Simulation summary

formula; symmetry; theory; effective mass of electrons [m_e]
CsKNa2Mg4P4; I4mm; HSE06; 0.22
Cs2SnClBr5; I4mm, #107; r2SCAN; 0.44